At the EAM (force field) level, Cu₃Ni₂Mg [R-3m] (remark: doubtful: it relaxed to a cell whose proportions differ from the given one's by over 8%) shows a volume of 13.8 Å³ per atom. According to DFT (PBEsol), Sc₂Si₃ [Fdd2] has a density of states within about 0.2 eV of the Fermi level of 0.358 states/eV per atom. At the DFT (PBEsol) level, Au₁₂Ge [Im-3] (remark: without LO-TO splitting) shows a highest zone-center phonon of 140 cm⁻¹. According to r2SCAN meta-GGA, O_B in W₂B [I4/mcm] (dopant: O, 25%) has a lattice constant a of 5.572 Å, a lattice constant c of 4.870 Å, a mean distance from the doped site to its 10 nearest neighbours of 2.542 Å and a change in volume per atom of 2.632 %.